AlN(10-10) with NH2 and H coadsorbed on all surface Al and N sites, respectively (one per site), reaction N-H* + BCl3 → N-BCl2* + HCl (first ligand exchange), A_cell = 0.93 nm²
functional: HSE06-D3(BJ)//r2SCAN+rVV10
remark: not checked against measurements
adsorption energy before reaction (negative if bound): -1.83 eV
reaction energy (from the separated reactants to the separated products): -0.52 eV
reaction energy (from the separated reactants to the separated products, at the best site found): -1.35 eV
reaction energy (from the separated reactants to the adsorbed products, before desorption): -1.74 eV
desorption energy of the gaseous product: 1.22 eV

In-Ga-Zn oxide (amorphous, 2:1:1 metal atomic ratio), O atom (bonded to 1 In, 2 Ga and 1 Zn; to 2 In and 2 Ga without the defect; 3.55 Å from the defect) at interstitial H (charge -1; as a hydroxyl; nearest metals Ga at 2.4 Å, Ga at 2.7 Å, In at 2.7 Å, Ga at 2.8 Å and Ga at 3.1 Å)
functional: LAK on r2SCAN geometries
remark: such values missed their lab check; a learned potential made the glass; the structure isn't a minimum in HSE06; it may ionize in a larger cell; metals trap two of the electrons, and in HSE06 such forms are almost never as stable as charge +1; the sign means little, as η is near 1
quadrupole coupling C_Q of ¹⁷O: 3.63 MHz

H-covered Si(001)-2×1, strained by +3.0% in its plane, reaction SiH2(g) + H* → SiH3* (insertion in a surface bond) at a surface Si atom, 2.51 nm² cell
functional: RPBE//r2SCAN+rVV10
remark: not checked against measurements; a structure isn't fully relaxed
reaction energy (from the separated reactants to the product): -2.48 eV

single gas-phase pair of neutral Y and Ag atoms, for the lowest-energy unrestricted determinant found
functional: scalar-relativistic r2SCAN
net number of unpaired spins (1.5 Å apart): 2
net number of unpaired spins (1.6 Å apart): 2
net number of unpaired spins (1.8 Å apart): 2

NH2 adsorbed on Mo(321) precovered with 9.0 C per nm², 1.11 nm² cell
functional: RPBE//rev-vdW-DF2
remark: the same calculation in rev-vdW-DF2 missed its lab check on clean surfaces; the surface itself rearranges; the layer rearranges into a higher form than its reference, and a lower one may exist; the search may have missed a lower arrangement of the layer; may include a further rebuilding of the surface
formation energy (against NH3(g) and H2(g)): -0.84 eV
change in adsorption energy from the clean surface (positive if weaker): 0.47 eV

gaseous cyclo[CH(CH(CH3)2)CH2CH2CH(CH3)CH2CH2]
functional: PBE0-D3(BJ)
dipole moment: 0.10 D
HOMO energy: -8.00 eV
theoretical HOMO-LUMO gap: 7.84 eV
zero-point energy: 743.6 kJ/mol
standard entropy at 298 K: 419 J/(mol K)

H-terminated Ge(100)-(2×1) (one H per dimer atom), etch step (*Ge)2(*GeH)GeH + H2O(g) + NH3(g) → (*Ge)2(*GeH)Ge(OH) + H2(g) + NH3(g) (H2O replacing H, with NH3 as the proton's relay), A_cell = 1.28 nm²
functional: rev-vdW-DF2//r2SCAN+rVV10
remark: r2SCAN+rVV10 missed its lab check on barriers
activation barrier (from the adsorbed state): 1.26 eV
transition-state energy (relative to the separated reactants): 0.61 eV
reverse barrier (from the adsorbed products): 1.09 eV
overall barrier (largest rise from any state to a later one, desorption included): 1.26 eV

β-Si3N4, phosphorus dopant on a silicon site complexed with a phosphorus dopant on a silicon site (PSi–PSi), charge -2, C1 symmetry, local vibrational mode: the 3rd highest of 4 found about its light atoms, in a phonon gap
functional: RPBE at r2SCAN's lattice
remark: its lab check passed, but had no case like this; further local modes may be missing
harmonic wavenumber: 792 cm-1

Rh (Fm-3m), free-standing wire, 1.21 nm across and running along [100],, periodic cell containing 32 atoms
functional: r2SCAN
remark: not checked against measurements; magnetic here, unlike the bulk, perhaps spuriously
excess energy over the bulk crystal (0 K): 0.787 eV/atom
excess energy per nominal surface area (0 K): 2.78 J/m²

Langmuir–Hinshelwood reaction between MoCl5* and H* giving MoCl4* and HCl* on Mo/N-terminated beta-Mo2N(001)
functional: harmonic transition-state theory on r2SCAN+rVV10//rev-vdW-DF2
remark: the same calculation in rev-vdW-DF2 missed its lab check on barriers; may include the slab's own magnetism; only an estimate, as no saddle converged; further bonds break past the saddle
log10 of the forward rate constant in s⁻¹ (200 °C, per site at unit coverages): -6.5
log10 of the forward rate constant in s⁻¹ (300 °C, per site at unit coverages): -2.8
log10 of the forward rate constant in s⁻¹ (400 °C, per site at unit coverages): -0.1
log10 of the backward rate constant in s⁻¹ (300 °C, per site at unit coverages): 4.4

pristine Cu(111) against a methylated amorphous SiO2 model of SiOCH bearing 2.8 Si-CH3 and 1.4 OH groups per nm², initial uptake of bis(ethylcyclopentadienyl)ruthenium after the inhibitor CF3COOH (100 Pa; a layer with a one-molecule gap in each cell wherever it stays), at 10 Pa precursor
functional: transition-state theory on r2SCAN+rVV10 (no better than guessing on published processes)
remark: this method missed its lab check on sticking probabilities; first steps on ideal surfaces, not a film's selectivity; one patch of a glass that a learned potential made; the limits are for a further step that takes 1 s or no time; the slab may have a lower form; this approach missed its lab check on selectivity; uptake on Cu(111) is rough; uptake on SiOCH may be too high
lower limit of log10 of the uptake rate on Cu(111) over that on SiOCH (150 °C): 10.1
upper limit of log10 of the uptake rate on Cu(111) over that on SiOCH (150 °C): 14.1

pristine Au(111), ordered monolayer of the thiol C8H18S (R-SH → RS* + ½ H2, R = octyl), grafting density 3.92 molecules/nm², 2 per simulation cell
functional: BEEF-vdW on rev-vdW-DF2 geometries
remark: not checked against measurements; without the herringbone reconstruction
work function of the uncoated surface: 5.39 eV

gaseous Ir(Me-amd)(cod), name: (1,5-cyclooctadiene)(N,N'-dimethylacetamidinato)iridium
functional: binary-encounter-Bethe (BEB) theory on Hartree-Fock orbitals with an ωB97M-V threshold
remark: not checked against measurements; Hartree-Fock's electronic state may differ from DFT's
peak total electron-impact ionization cross section: 40.5 Å²
electron energy at the peak of the ionization cross section: 74 eV

Ba2NiSi3 (P-62m), structure optimized with r2SCAN
functional: r2SCAN + spin-orbit coupling
ballistic conductance per area (across the (0001) plane): 0.413 ×10¹⁵ S/m²
ballistic conductance per area (across the (10-10) plane): 0.119 ×10¹⁵ S/m²
ballistic conductance per area (across the (11-20) plane): 0.120 ×10¹⁵ S/m²
ballistic conductance per area (across the (10-11) plane): 0.389 ×10¹⁵ S/m²

gas-phase dissociation MgCp(NCO)⁻ → MgCp⁻ + NCO
functional: ωB97M-V//ωB97X-D3(BJ)
remark: not checked against measurements
dissociation energy at 0 K: 4.16 eV

the C11b MoSi2(110) / 7.1 N atoms per nm² / C11b MoSi2(110) junction, listed from the bottom up, close-packed rows parallel
functional: r2SCAN
remark: an idealized interface
mean Bader charge of the interlayer's N atoms: -2.24 e
shortest N-Si distance: 1.72 Å
shortest N-Mo distance: 2.11 Å